Computed values

trigonal HfNbMo2N4 (P3m1) by RPA@r2SCAN -> formation energy -0.77 eV/atom
tetragonal MgAl2Se4 (P-42m) by r2SCAN+D3(BJ)-ATM (remark: doubtful) -> hole mass (harmonic mean over directions) 0.871 m_e
orthorhombic lithium metastannate (Cmmm), +1.2% uniaxial strain along [100] by PET-OMat-S (machine-learned potential) -> volume 10.8 Å³/atom
monoclinic Ge2SnTe2S2 (Cm) by rev-vdW-DF2 -> transverse speed of sound in a polycrystal 1.431 km/s, elastic Debye temperature 160.0 K
hexagonal La3PdAl3Si2 (P-62m) by DFT (r2SCAN) -> volume 22.3 Å³/atom
cubic Au3Rh (Pm-3m) by DFT (r2SCAN) -> density 17.42 g/cm³, mean distance to the nearest neighbour 2.860 Å, lattice constant a 4.044 Å, mean distance from the Au site to its 12 nearest neighbours 2.860 Å
cubic Ti6ZnGa (Pm-3) by DFT (r2SCAN) -> resistivity at 300 K 44.8 μΩ cm
ScInAl2N4 (P-4m2), +2.4% biaxial strain in the (100) plane by DFT-PBEsol -> energy relative to the unstrained cell 14.43 meV/atom, mean in-plane stress, positive in tension 7.681 GPa
tetragonal In4N2PAs (I-4) by DFT (r2SCAN) (remark: without LO-TO splitting) -> highest zone-center phonon 510 cm-1
BaPt2Zn2 (I4/mmm) by DFT-PBEsol -> elastic constant C33 133.1 GPa, elastic constant C44 34.15 GPa, Poisson's ratio (Hill average) 0.371, longitudinal speed of sound in a polycrystal 3.463 km/s, transverse speed of sound in a polycrystal 1.567 km/s, elastic Debye temperature 192.7 K
BaTa2As2O11 (R-3m), -2.4% biaxial strain in the (11-20) plane by DFT-PBEsol -> volume 15.0 Å³/atom
tetragonal Zr2InAl (P4/mmm) by DFT (LDA) -> density of states within about 0.2 eV of the Fermi level 0.710 states/eV per atom, mean Fermi velocity 3.947 10⁵ m/s
orthorhombic AgCu2Al (Pmm2) by DFT-PBEsol -> formation energy -0.08 eV/atom
orthorhombic Ta3Mo (Cmcm) by DFT (r2SCAN) -> electron-phonon coupling constant λ 0.654, electrons' mean free path at 300 K 4.640 nm
trigonal RbNaAg2Se2 (P-3m1), on the lattice of KNaAg2Se2 by hybrid DFT (HSE06) -> calculated smallest direct gap 1.019 eV
tetragonal BeAgVO4 (I-4) by hybrid DFT (HSE06) -> calculated band gap 3.64 eV